Computed values

Crystal, Symmetry, Case, experimental value, Functional, Result
Ta2SiGe, Pmmm, at 6 GPa, -, WC, electronic DOS in a window of about ±0.2 eV centered on the Fermi energy 0.422 states/eV per atom; average v_F 7.890 10⁵ m/s
ZrTi3Si2Ge2, "Pmm2, #25", pressure: 4 GPa, -, LDA, electronic DOS in a window of about ±0.2 eV centered on the Fermi energy 0.522 states/eV per atom
perovskite KZnF3, "Pm-3m, #221", [001] axis strained uniaxially by -1%, "unstrained KZnF3 (perovskite, Pm-3m): density 4.02 g/cm³", GGA-PBEsol, ρ_calc 4.030 g/cm³; mean nearest-neighbour distance 2.189 Å; shortest F–neighbor distance in the first coordination shell 2.009 Å; maximum first-shell bond length around fluorine 2.035 Å; average lateral strain 0.279 %
Sc3Al2N5, C2/m, -, -, GGA-PBEsol, lattice parameter a 10.07 Å; lattice constant b 3.047 Å; lattice parameter c 7.487 Å; ρ_calc 4.265 g/cm³; mean nearest-neighbour distance 2.114 Å; conventional unit-cell parameter β 118.7 deg